{"compound": "BaIn3Bi2", "space_group": "C2/m", "system": "(001) surface, 7.9 Å film", "method": "r²SCAN", "work function Φ [eV]": 2.89}
{"compound": "ZrSnSe₄", "system": "2D sheet", "method": "rSCAN", "work function Φ [eV]": 6.24}
{"compound": "YHf2Rh3", "space_group": "P4/mmm", "system": "(110) surface, 9.1 Å film", "method": "HSE06", "work function Φ [eV]": 3.87}
{"compound": "half-Heusler ZrIrAs", "system": "(1 1 0) facet, film 8.6 angstroms in thickness", "method": "PBEsol", "remark": "doubtful", "work function Φ [eV]": 3.93}
{"compound": "eta-TiNi₃", "system": "(0001) facet, film 14.4 angstroms in thickness", "method": "PBEsol", "work function Φ [eV]": 5.12}
{"compound": "Mn2Pd3Au6", "space_group": "C2/m", "system": "(100) surface, 8.6 Å film", "method": "optB86b-vdW", "work function Φ [eV]": 5.00}
{"compound": "Sr₆RhGa₂", "space_group": "P6̄2m, no. 189", "system": "(101̄0) facet, film 22.9 angstroms in thickness", "method": "BEEF-vdW", "work function Φ [eV]": 2.63}
{"compound": "PdGaAl", "space_group": "I4mm, no. 107", "system": "(1 0 0) facet, film 10.0 angstroms in thickness", "method": "HSE06", "work function Φ [eV]": 4.41}
{"compound": "KScRu₂O₆", "space_group": "Imm2, no. 44", "system": "(1 0 0) facet, film 8.4 angstroms in thickness", "method": "PBEsol", "remark": "doubtful", "work function Φ [eV]": 4.52}
{"compound": "TaFeB₄", "space_group": "P6/mmm, no. 191", "system": "(112̄0) facet, film 4.6 angstroms in thickness", "method": "r²SCAN+rVV10", "remark": "doubtful: the cells may be in different spin or electronic states, so their differences needn't come from the stated change", "work function Φ [eV]": 5.04}
{"compound": "TaPt₅", "space_group": "Cmmm, no. 65", "system": "(0 1 0) facet, film 17.7 angstroms in thickness", "method": "r²SCAN", "work function Φ [eV]": 4.91}
{"compound": "URu2Si2", "space_group": "I4/mmm", "system": "(100) surface, 4.1 Å film", "method": "r²SCAN", "remark": "not the ground state; doubtful: this method may have relaxed the cell to another structure than the given one", "work function Φ [eV]": 4.63}
{"compound": "MnNiGe", "space_group": "Pnma, no. 62", "system": "(0 0 1) facet, film 3.5 angstroms in thickness", "method": "HSE06", "work function Φ [eV]": 4.09}
{"compound": "MgHfNiZn", "space_group": "F4̄3m, no. 216", "system": "(1 1 0) facet, film 6.7 angstroms in thickness", "method": "HISS+SOC", "work function Φ [eV]": 4.05}
{"compound": "Pt₂Te", "space_group": "P6₃/mmc, no. 194", "system": "(0001) facet, film 4.3 angstroms in thickness", "method": "HISS", "remark": "doubtful", "work function Φ [eV]": 4.66}
{"compound": "Sr₂MgZn", "system": "(110) slab, thickness of about 8 Å, with substitution of the outermost Mg by Tl", "method": "PBEsol", "work function Φ [eV]": 2.99}